Calculated properties

Q: What does optB88-vdW//r2SCAN+rVV10 give for the reaction O-H* + CoCp2 → O-Co(C5H5)* + CpH (CoCp2 = bis(cyclopentadienyl)cobalt) at a full inhibitor layer of (dimethylamino)trimethylsilane (bound by SiMe3(NMe2) + H* → SiC3H9* + C2H7N; 2.8 per nm²) on amorphous SiO2 with 4.1 OH per 100 Å² of surface (1.45 nm² cell) (remark: not checked against measurements; a higher saddle may lie on the way; from a constrained structure, not a true saddle; one patch of a glass that a learned potential made; the slab has a lower form)?
A: The saddle-point energy relative to the isolated reactants is 2.16 eV, the activation barrier relative to the adsorbed state is 2.87 eV and the change in transition-state energy on inhibition, inhibited minus uninhibited, most favourable site on each surface is 2.42 eV.

Q: What does r2SCAN+rVV10 give for the reaction HBr(g) → Br(surface) + 1/2 H2(g) on Br-covered NiAl(110) at a coverage of 4.3 Br atoms/nm², starting from the clean surface (0.92 nm² cell) (remark: this method missed its lab check)?
A: The mean reaction energy between zero coverage and this coverage is -1.43 eV.

Task: estimate the ωB97X-D3(BJ) result for gaseous Ca(allyl) (name: (allyl)calcium).
Answer: zero-point energy EZP 1.864 eV

Q: What does ωB97X-D3(BJ) give for gaseous ZrBr4⁻ (doublet, anion of: zirconium tetrabromide)?
A: The Zr–Br interatomic distance (central atom to ligand) is 2.559 Å, the smallest angle between two Zr–Br bonds at the same Zr atom is 102 deg and the largest Br–Zr–Br bond angle is 124 deg.